Computed values

Formula; Symmetry; Case; Functional; Remark; Result
Zn2Sc2O5; #164; -; SevenNet-l3i5 (machine-learned potential); without LO-TO splitting; highest Γ-point phonon frequency 587 cm⁻¹
Zn3SeTe2; #25; bismuth-on-tellurium substitution (site 2 of 3), 1 of 8 replaced; r2SCANh; -; "calculated maximum gap around the Fermi energy 0.638 eV; calculated energy gap between occupied and unoccupied states 0.000 eV"
SnTi3; #223; neutral titanium on the tin site, 32 atoms per supercell; r2SCAN; -; "average outward movement of the atoms coordinating the defect site -0.096 Å; largest host-atom relaxation distance 0.109 Å"
ScNbSi; I4/mmm; -; PBEsol; -; "density of states N(E) averaged over approximately E_F ± 0.2 eV 1.075 states/eV per atom; elastic stiffness c11 142.8 GPa; elastic stiffness c12 156.3 GPa; elastic stiffness c13 65.88 GPa; elastic stiffness c33 252.3 GPa; elastic stiffness c44 67.96 GPa"
NiCa4O6; #167; palladium-on-nickel substitution, 1 of 4 replaced; PBEsol; -; "calculated maximum gap around the Fermi energy 1.300 eV; calculated energy gap between occupied and unoccupied states 1.300 eV"
Zn5Cd3S4Te4; #156; antimony-on-tellurium substitution (site 4 of 4), 1 of 12 replaced; PBEsol; doubtful: the moment doesn't fit the electron count, so bands are partly filled on this k-mesh; calculated energy gap between occupied and unoccupied states 0.000 eV
hafnium monosulfide; #109; (100)-oriented surface, 11.8 Å thick; r2SCAN+SOC; doubtful: it includes the strain energy of another functional's geometry; surface energy 1.74 J/m²
GaIr3Y2; #194; neutral yttrium on the iridium site, 36 atoms per supercell; PBEsol; -; density of states N(E) averaged over approximately E_F ± 0.4 eV 0.632 states/eV per atom